{"formula": "Y5InN6", "sg": "P2/m", "xc": "r2SCAN meta-GGA", "V/N [A^3/atom]": 14}
{"formula": "CuCdAlS3", "sg": "Cm", "xc": "DD-r2SCANH", "calculated energy band gap [eV]": 2.3}